BEEF-vdW on rev-vdW-DF2 geometries gives an ordered monolayer of the amine C6H7N (R-NH2 → RNH2*, R = phenyl) on bare tetragonal SrTiO3(001), TiO2-ended (coverage 4.95 molecules nm⁻², 3 per surface cell) (remark: not checked against measurements; not every molecule is bonded to the surface) an energy of reaction per attached molecule starting from the unfunctionalised substrate and the gas (negative if downhill) of -0.75 eV. optB88-vdW on rev-vdW-DF2 geometries gives an ordered monolayer of the sulfonic acid C10H5F17O3S (R-SO3H → RSO3* + ½ H2, R = 1H,1H,2H,2H-perfluorodecyl) on (111) face of bare aluminum (coverage 2.42 molecules nm⁻², 1 per surface cell) (remark: not checked against measurements; a thicker slab binds a little more weakly) an energy of reaction per attached molecule starting from the unfunctionalised substrate and the gas (negative if downhill) of -3.26 eV. optB88-vdW on rev-vdW-DF2 geometries predicts that an ordered monolayer of the aminosilane C10H16F9NSi (O-H* + R-SiMe2(NMe2) → O-SiMe2R* + HNMe2, R = 1H,1H,2H,2H-perfluorohexyl) on (0001)-oriented alpha-quartz SiO2 substrate with 9.7 geminal surface hydroxyls per nm² (coverage 3.25 molecules nm⁻², 2 per surface cell) (remark: not checked against measurements) has an energy of reaction per attached molecule starting from the unfunctionalised substrate and the gas (negative if downhill) of -0.62 eV. BEEF-vdW on rev-vdW-DF2 geometries gives an ordered monolayer of the carboxylic acid C13H10O2 (R-COOH → RCOO* + H*, R = biphenyl-4-yl, H* on a surface anion) on bare monoclinic ZrO2(-111) substrate (coverage 2.25 molecules nm⁻², 1 per surface cell) (remark: not checked against measurements) an energy of reaction per attached molecule starting from the unfunctionalised substrate and the gas (negative if downhill) of -2.42 eV. optB88-vdW on rev-vdW-DF2 geometries predicts that an ordered monolayer of the thiol C8H18S (R-SH → RS* + ½ H2, R = octyl) on (111) face of bare palladium (coverage 3.81 molecules nm⁻², 1 per surface cell) (remark: not checked against measurements; r2SCAN+rVV10's magnetism here may be an artefact) has an energy of reaction per attached molecule starting from the unfunctionalised substrate and the gas (negative if downhill) of -2.46 eV. optB88-vdW on rev-vdW-DF2 geometries predicts that an ordered monolayer of the silanetriol C10H7F17O3Si (O-H* + R-Si(OH)3 → O-Si(OH)2R* + H2O, R = 1H,1H,2H,2H-perfluorodecyl) on hydroxylated rutile SnO2(110), with 4.7 terminal OH and 4.7 bridging OH per nm² (2.33 molecules per nm², 1 per cell) (remark: not checked against measurements; sensitive to the slab's thickness; the silanes aren't cross-linked) has an energy of reaction per attached molecule starting from the unfunctionalised substrate and the gas (negative if downhill) of -1.67 eV. rev-vdW-DF2 gives an ordered monolayer of the sulfonic acid C4H10O3S (R-SO3H → RSO3* + ½ H2, R = butyl) on bare (110)-oriented NiAl surface (coverage 3.46 molecules nm⁻², 2 per surface cell) (remark: not checked against measurements) an energy of reaction per attached molecule starting from the unfunctionalised substrate and the gas (negative if downhill) of -2.13 eV, an area-normalized reaction energy with respect to the uncoated substrate and the vapor (negative values favorable) of -7.4 eV/nm² and a work function of the bare surface of 4.91 eV. r2SCAN+rVV10 on rev-vdW-DF2 geometries predicts that an ordered monolayer of the phosphonic acid C11H23O3P (R-PO(OH)2 → RPO3H* + H*, R = undec-10-enyl, H* on a surface anion) on clean rutile TiO2 (110) surface (coverage 5.23 molecules nm⁻², 2 per surface cell) (remark: not checked against measurements; sensitive to the slab's thickness; not every molecule is bonded to the surface; protons moved, so the layer isn't quite the equation's product) has an energy of reaction per attached molecule starting from the unfunctionalised substrate and the gas (negative if downhill) of -2.88 eV.